DFT results

One impact of a neutral 75 eV Ar atom on F-terminated Si(100)-(2×1) (one F per dimer atom) (incident along the normal, on a line that passes 1.31 Å from Si 2.5 Å below the top and 0.63 Å from Si 3.9 Å below the top, slab at 0 K, depths below the host's highest atom, negative above it) was studied in r²SCAN molecular dynamics (remark: one trajectory, not a mean), where its gain in potential energy (at 550.6 fs) equals 19.63 eV.

One impact of a neutral 25 eV Kr atom on bare m-HfO2(-111) surface (incident along the normal, aimed at a point 0.1 Å from the highest Hf atom, on a line that passes 1.69 Å from O at the top and 0.10 Å from Hf 0.9 Å below the top, slab at 0 K, depths below the host's highest atom, negative above it) was studied in r²SCAN molecular dynamics (remark: the total energy wasn't well conserved; one trajectory, not a mean), where its gain in potential energy (at 1.3 fs) equals -0.03 eV, its gain in potential energy (at 9.8 fs) equals -0.05 eV, its gain in potential energy (at 18.4 fs) equals 0.04 eV, its gain in potential energy (at 27 fs) equals 0.93 eV, its gain in potential energy (at 35.7 fs) equals 6.83 eV and its gain in potential energy (at 43.3 fs) equals 18.14 eV.